formula  space group  case  functional  remark  result
amorphous ternary oxide containing indium and zinc in a mole ratio of 1 to 3  -  O atom (bonded to 3 In and 1 Zn; 2.82 Å from the defect) at interstitial H (charge -1; as a hydroxyl; nearest metals Zn at 2.2 Å, Zn at 2.4 Å, Zn at 2.4 Å, In at 2.6 Å and Zn at 2.7 Å)  r²SCAN  not checked against measurements; a learned potential made the glass; it may ionize in a larger cell; metals trap two of the electrons, and in HSE06 such forms are almost never as stable as charge +1; includes a lasting rearrangement of the glass; without the cell's charged background, about 0.2 eV higher per unit of positive charge; with the core hole its sign may differ  initial-state O 1s core-level binding energy shift relative to the O average in the defect-free film 0.04 eV; O 1s BE shift (initial state only, same atom, defective minus pristine) 0.16 eV
gaseous SiCl(OMe)3⁻  -  doublet, anion of: chlorotrimethoxysilane  ωB97X-D3(BJ)  the ion is at best metastable  r(Si-Cl) 2.497 Å; shortest central atom–ligand distance d(Si–O) 1.675 Å; longest Si(center)–O(ligand) distance 1.707 Å; smallest angle between Si–Cl and Si–O bonds at the same Si atom 94 deg; ∠(Cl–Si–O)_max 156 deg; θ_min(O–Si–O) 98 deg
perovskite polymorph of LaScO₃  -  relaxed to zero stress, Pnma symmetry, referred to the pseudocubic cell with a ≤ b ≤ c  DFT-LDA  this method missed its lab check  a 3.982 Å; lattice parameter b 3.999 Å; lattice constant c 3.999 Å; volume per formula unit 63.66 Å^3
cerium-substituted P21/c HfO₂ (6.25% of cation sites) with the dopants filling adjacent cation planes in turn, the planes stacked along the polar phase's b axis  -  fully relaxed Hf₃₀Ce₂O₆₄ supercell  HSE  not checked against measurements  mean optical dielectric constant 4.33
MoSi2  I4/mmm  Ir on Mo's site  LAK + defect scattering theory  not checked against measurements; only the initial slope, as a whole at.% may add far less; may not be converged with the cell's size  isotropic average of the dilute-limit defect resistivity per at.% 237 μΩ cm per at.%
F-43m SiGe host with tin incorporated at 3.12% of the silicon lattice positions (7.3×10²⁰ cm⁻³)  -  ordered alloy supercell, periodic charge-neutral doping, pristine r2SCAN lattice constants, SOC not included  r²SCAN  not checked against measurements  theoretical EC − EV of the undoped host 0.774 eV; theoretical gap between occupied and unoccupied bands of the doped supercell at the sampled k-points 0.740 eV
amorphous ternary oxide containing indium and gallium in a mole ratio of 3 to 1  -  In atom (bonded to 5 O and 1 H; to 6 O without the defect; 1.94 Å from the defect) at an O vacancy holding one H (charge -1; as H on metal; the missing O was bonded to 1 In and 2 Ga; nearest metals Ga at 1.8 Å, In at 2.0 Å, Ga at 2.7 Å, Ga at 3.0 Å and Ga at 3.5 Å)  r²SCAN  not checked against measurements; a learned potential made the glass; it may ionize in a larger cell; metals trap two of the electrons, and in HSE06 such forms are almost never as stable as charge +1; without the cell's charged background, about 0.2 eV higher per unit of positive charge; with the core hole its sign may differ  initial-state In 1s core-level binding energy shift relative to the In average in the defect-free film 0.19 eV; In 1s BE shift (initial state only, same atom, defective minus pristine) -0.01 eV
OH-terminated amorphous Al₂O₃ (7.2 OH nm⁻²)  -  reaction O-H* + MoO2Cl2 → O-MoO2Cl* + HCl at a full inhibitor layer of 1,2-ethanedithiol (bound by ethanedithiol + OH* → C2H5S2* + H2O; 2.7 per nm²), in-plane cell area 1.11 nm², pressure of the gas 10 Pa  transition-state theory on ωB97M-V//r2SCAN+rVV10  not checked against measurements; one patch of a glass that a learned potential made; the slab has a lower form; with estimated vibrations  decadic logarithm of the rate coefficient in s⁻¹ for reaction out of the adsorbed state at 400 °C -0.9
β-Si₃N₄  -  Tiᵢ defect, total magnetization (μB): 1 for q = -1, 0 for q = -2  DD-r2SCAN  one charge is never the lowest (negative U)  E(2-/1-) - E_VBM 5.40 eV; E_CBM - E(2-/1-) 1.55 eV
lone Au adatom on stepped Cu(111) at the B step (triangular microfacet)  -  -  transition-state theory on r2SCAN+rVV10  this method missed its lab check on barriers  Γ_edge per path for hops along the step foot at 25 °C 43000 s⁻¹; Γ_edge per path for hops along the step foot at 100 °C 1.4e+06 s⁻¹; Γ_edge per path for hops along the step foot at 250 °C 7.6e+07 s⁻¹; Γ_edge per path for hops along the step foot at 400 °C 6.9e+08 s⁻¹
a-InGaZnO₄ (cooling rate 270 K/ps)  -  In atom (bonded to 5 O; 3.71 Å from the defect) at an O vacancy (charge 0; the missing O was bonded to 2 In and 2 Zn; nearest metals In at 1.4 Å, Zn at 2.0 Å, Zn at 2.0 Å, Zn at 3.3 Å and Ga at 3.3 Å)  LAK on r2SCAN geometries  such values missed their lab check, which had only other elements; a learned potential made the glass; the structure isn't a minimum in HSE06; includes a lasting rearrangement of the glass  quadrupole coupling constant C_Q of ¹¹⁵In -240 MHz
gaseous Se(NHMe)2  -  name: bis(methylamido)selenium  r2SCAN-D4//ωB97X-D3(BJ)  not checked against measurements  first vertical ionization energy 8.19 eV; IP_ad 7.40 eV
2H-MoS₂  P6₃/mmc  Cl_{S}-Hᵢ pair, 2H polytype, at the measured lattice, charge 0, Cs symmetry, local vibrational mode: the 3rd highest of 5, a bend or wag of H across its bonds to Mo and Cl  RPBE  -  harmonic frequency ω 595 cm-1
diamond cubic Si  Fd-3m  B on Si's site next to interstitial Mn, charge +1, spin 5/2, about C3v symmetry, nucleus: Si with 1 B at 2.09 Å and 3 Si at 2.39 Å, 4.3 Å from the atom with the most spin  PBEsol on HSE06 geometries  -  site spin magnetisation (Voronoi-cell integration) 0.023 electrons
HfO₂ (Pca2₁)  -  epitaxial constraint: polar phase (011), biaxial strain +3%, orientation chosen by lowest energy for this phase  DFT-LDA  not checked against measurements  theoretical electronic band gap 4.31 eV
Si–N bond cleavage by aqueous HF₂⁻ in the silicon nitride cluster model Si(NH₂)₃-NHSiF₃  -  3 additional explicit water molecules, 1 M etchant, associative mechanism  PBE0-D3(BJ)/SMD//B3LYP-D4  this method missed its lab check; probably overstates the barrier, as another protonated group would leave first; ωB97M-V's Si-N barriers are far below those from measured etch rates  ΔG‡ at 25 °C (maximum rise in G from the reactants or any prior minimum) 69.5 kJ/mol; base-10 logarithm of the per-bond Eyring rate in s⁻¹ at 25 °C and an etchant concentration of 1 mol L⁻¹ 0.6
splitting of Mo(PF₃)₂* into co-products Mo(PF₃)* and PF₃* on the (110) face of molybdenum  -  -  optB88-vdW//rev-vdW-DF2  the same calculation in rev-vdW-DF2 missed its lab check; only an estimate, as no saddle converged  activation energy from the adsorbed reactant 0.38 eV
amorphous In-Ga-Zn oxide (In:Ga:Zn = 2:1:1)  -  In atom (neighbours O at 2.06, 2.08, 2.15 and 2.15 Å; nearest metal Ga at 2.97 Å; 2.15 Å from the defect) at an O vacancy (charge +1; the missing O was bonded to 1 In, 2 Ga and 1 Zn; nearest metals Ga at 1.8 Å, Ga at 1.9 Å, In at 2.2 Å, Zn at 2.2 Å and In at 3.7 Å)  r²SCAN  a learned potential made the glass; this form is never the stable one in HSE06  atomic s spin population ρs in the PAW sphere 0.023 electrons; p contribution to the atom's net spin in its projector augmented-wave (PAW) sphere 0.019 electrons; local d spin magnetization in the PAW sphere 0.009 electrons
gas-phase reaction MoH2Cp2 + Si(OH)4 → MoH2(OSi(OH)3)Cp + CpH  -  second reactant: a molecular model of a silanol, in a model with no Si-H; surface modeled: silica  ωB97X-D3(BJ)  -  R_Mo–C (reacting bond in reactant 1) 2.22 Å; Mo-C Mayer BO (reacting bond, reactant 1) 2.41; Hirshfeld stockholder charge of the first reactant's molybdenum atom 0.35 e; H–O bond length (reacting bond, second reactant) 0.96 Å; Mayer bond order (MBO) of the reactive H–O bond in the second reactant 0.94
product complex of the gas-phase reaction Ru(EtCp)2 + SiH(NH2)3 → RuH(EtCp) + Si(NH2)3(cyclo[C(CH2CH3)CHCHCHCH])  -  singlet; second reactant: a molecular model of a hydride on nitride; surface modeled: silicon nitride  ωB97M-V//ωB97X-D3(BJ)  not checked against measurements  enthalpy minus the summed enthalpies of the isolated reactants, all at 298 K 94.0 kJ/mol
gaseous PdCpF  -  name: (cyclopentadienyl)fluoropalladium  binary-encounter-Bethe (BEB) theory on Hartree-Fock orbitals with an ωB97M-V threshold  not checked against measurements; Hartree-Fock's electronic state may differ from DFT's; a ground state's spin is unsure  peak electron-impact total ionization cross section (TICS) 15.4 Å²; position of the maximum in the electron ionisation cross-section 86 eV
bond scission of adsorbed Ti(CH₃)Cl₂ that gives TiCl₂* and CH₃* on Si-terminated C54-type TiSi₂(111)  -  -  r2SCAN+rVV10//rev-vdW-DF2  the same calculation in rev-vdW-DF2 missed its lab check; a pose that displaces a surface atom is lower; the top lies below the separated reactants or products  activation energy from the adsorbed reactant -0.05 eV
gaseous BeMe2  -  name: dimethylberyllium  ωB97M-V//ωB97X-D3(BJ)  not checked against measurements  first vertical ionization energy 10.53 eV; IP_ad 9.98 eV
Al3Ti  I4/mmm  randomly placed Al vacancies, D022 structure, 3.1 per 100 lattice sites, or 4% of the Al sites, atoms at rest, averaged over directions  r2SCAN + Kubo-Greenwood on PBEsol geometries  not checked against measurements  ρ0 68.6 μΩ cm; residual resistivity per unit defect concentration 22 μΩ cm per % of sites